Simulation summary

Calculations on KNaTl2Br4 (P2/m) with HSE06+BSE yield a refractive index at 589 nm including excitonic effects of 2.233.
With HSE06+BSE, we obtain for 2H-silver aluminate (+2.25% [11-20]/[0001] shear strain) a refractive index at 589 nm including excitonic effects of 2.479.
With G0W0+BSE, we obtain for chalcopyrite beryllium silicon nitride (No. 122) a refractive index at 589 nm including excitonic effects of 2.153.
Calculations on CaZn4O5 (I4/mmm) with HSE06+BSE yield a refractive index at 589 nm including excitonic effects of 2.186.
When SrF2 (Fm-3m) is measured, the refractive index is 1.43 (single crystal, at 1064 nm). With HSE06+BSE, we obtain for cubic strontium fluoride (No. 225) (relaxed from Pnma) (remark: doubtful: a label or description may not fit the structure that was computed) a refractive index at 589 nm including excitonic effects of 1.567.
Calculations on ZnB2GeO6 (No. 148) with HSE06+BSE yield a refractive index at 589 nm including excitonic effects of 1.926.
With G0W0+BSE, we obtain for Cs2SrZnBr6 (Fm-3m) a refractive index at 589 nm including excitonic effects of 1.817.
With HSE06+BSE, we obtain for NaLiZnO2 (No. 156) a refractive index at 589 nm including excitonic effects of 2.006.
Experiment gives BeTe (F-43m) a refractive index of 2.65 (at 589 nm). Calculations on beryllium telluride (BeTe) (No. 164) with HSE06+BSE yield a refractive index at 589 nm including excitonic effects of 2.881.
Calculations on rubidium tantalate (RbTaO3) (No. 221) with HSE06+BSE yield a refractive index at 589 nm including excitonic effects of 2.439.
With HSE06+BSE, we obtain for MgCdZn2S4 (No. 111) (biaxial ε_∥ = +2%, (001) plane) a refractive index at 589 nm including excitonic effects of 2.584.
With G0W0+BSE, we obtain for ordered MgS0.5Se0.5 (No. 166) (biaxial ε_∥ = +0.5%, (0001) plane) a refractive index at 589 nm including excitonic effects of 2.566.
With G0W0+BSE, we obtain for Ba2BiNbO6 (C2/m) (+1.6% uniaxial strain along [001], other dimensions held) a refractive index at 589 nm including excitonic effects of 2.595.
Experiment gives unstrained SrTe (Fm-3m) a refractive index of 2.41 (at 589 nm). With G0W0+BSE, we obtain for strontium telluride (SrTe) (No. 194) (uniaxial strain ε = +2.4% along [11-20]) a refractive index at 589 nm including excitonic effects of 2.549.
With HSE06+BSE, we obtain for cadmium hafnate (CdHfO3) (No. 63) a refractive index at 589 nm including excitonic effects of 2.278.
With HSE06+BSE, we obtain for ZnY2O4 (No. 227) a refractive index at 589 nm including excitonic effects of 2.087.
With HSE06+BSE, we obtain for MgBr2 (R-3m) a refractive index at 589 nm including excitonic effects of 2.028.
Calculations on BaZrO3 (I4/mcm) (+3% shear strain between [110] and [001]) with HSE06+BSE yield a refractive index at 589 nm including excitonic effects of 2.240.
With HSE06+BSE, we obtain for barium bromoiodide (BaIBr) (No. 216) a refractive index at 589 nm including excitonic effects of 2.100.
When ZnSiO3 (amorphous) is measured, the refractive index is 1.65 (at 589 nm). With G0W0+BSE, we obtain for ilmenite-type ZnSiO3 (R-3) a refractive index at 589 nm including excitonic effects of 1.802.
Calculations on Rb2CaThO4 (No. 10) ((010) in-plane biaxial strain of +3.6%, no out-of-plane cell relaxation) with HSE06+BSE yield a refractive index at 589 nm including excitonic effects of 1.964.
Calculations on SrZnAl2O5 (C2) with G0W0+BSE yield a refractive index at 589 nm including excitonic effects of 1.838.
Calculations on K3TeF (No. 221) with HSE06+BSE yield a refractive index at 589 nm including excitonic effects of 2.267.
Experimentally, MgSe (Fm-3m) has a refractive index of 2.44 (rock salt, at 589 nm). With HSE06+BSE, we obtain for rock-salt MgSe (Fm-3m) a refractive index at 589 nm including excitonic effects of 2.781.